DFT results

Ge3Si5 (space group R3m), -0.8% uniaxial strain along [0001]
functional: Tersoff (force field)
energy relative to the unstrained structure: 0.686 meV atom⁻¹
stress along the uniaxial loading direction (positive for tension): -1.311 GPa

tetragonal Rh4Ni (space group I4/m, tetragonal), at p = 10 GPa
functional: MACE-MPA-0 (machine-learned potential)
frequency of the lowest Γ-point optical mode (negative values denote imaginary frequencies): 144.9 cm^-1